* NbP (I41md), Se substituting for P, under -2% of biaxial strain in the (001) plane, 1 in 18: PBE (remark: doubtful) substitution energy E_sub 0.64 eV
* Sc2InAlN4 (#12), Zn_Al defect, sublattice concentration 1/4: PBE substitution energy E_sub 3.44 eV